{"compound": "SiO2 (silica)", "space_group": "P6_222, hexagonal", "system": "+2.4% strain applied along the [0001] axis", "method": "HSE06", "strain averaged over the two transverse directions [%]": -0.978}
{"compound": "tetragonal calcium titanate", "system": "-0.75% strain applied along the [001] axis", "method": "HSE06", "strain averaged over the two transverse directions [%]": 0.230}
{"compound": "tetragonal yttrium dicarbide", "system": "+2% strain applied along the [110] axis", "method": "r2SCAN", "strain averaged over the two transverse directions [%]": -0.259}
{"compound": "In3Sb2As", "space_group": "I4/mmm, tetragonal", "system": "-0.8% strain applied along the [110] axis", "method": "r2SCAN", "strain averaged over the two transverse directions [%]": 0.154}
{"compound": "1T-tantalum disulfide", "system": "-2% strain applied along the [11-20] axis", "method": "r2SCAN+D3(BJ)", "strain averaged over the two transverse directions [%]": 0.431}
{"compound": "ZnS (zinc sulfide)", "space_group": "P6_3mc, hexagonal", "system": "+0.75% strain applied along the [1-100] axis", "method": "r2SCAN", "strain averaged over the two transverse directions [%]": -0.225}
{"compound": "Sb2Te3", "space_group": "P-3m1", "system": "+2% uniaxial strain along [1-100]", "method": "HSE06+D3", "strain averaged over the two transverse directions [%]": -0.492}